First-principles data

B2 IrAl (Pm-3m), +1.5% uniaxial strain along [001]
functional: DFT-LDA
remark: doubtful: the average over energy may be far from the value at the Fermi level itself, and can even change the other way
average DOS within approximately ±0.2 eV of the Fermi level: 0.335 states/eV per atom

Mo₂InGaO₈ (Imm2), 2.5 GPa
functional: r2SCAN meta-GGA
net magnetization: 0.2 μ_B/atom

Ta₂Cr₃C₂N₃ (P3m1)
functional: r2SCAN meta-GGA
E_form: -0.4 eV/atom

U₂Ni₂In (P4/mbm), +1.6% (001) biaxial strain
functional: r2SCAN meta-GGA
net magnetization: 0.7 μ_B/atom

Ca2CuFeO3Se (P4/nmm)
functional: HSE06 hybrid DFT
net magnetization: 0.6 μ_B/atom

K2LiMnH6 (P-3m1)
functional: PET-OMat-S (machine-learned potential)
mean atomic volume: 14 Å3/atom

cesium hexafluorobromate (R3̄m)
functional: DFT (PBEsol)
remark: doubtful
hole effective mass (harmonic mean over directions): 6.318 m_e

Cu₄Co₈Sn₃Si (R3̄m)
functional: DFT (PBEsol)
average DOS within approximately ±0.4 eV of the Fermi level: 1.080 states/eV per atom
spin polarization P close to the Fermi level: -3.61 %
highest spin magnetic moment among all atomic sites: 0.220 μB